1. RhAl (CsCl prototype), Σ5 (310)[001] symmetric tilt grain boundary, interstitial B, one solute atom per 0.84 nm²: r²SCAN (remark: not checked against measurements) interstitial segregation energy from bulk RhAl at the lowest-energy segregation site (negative if exothermic) -4.68 eV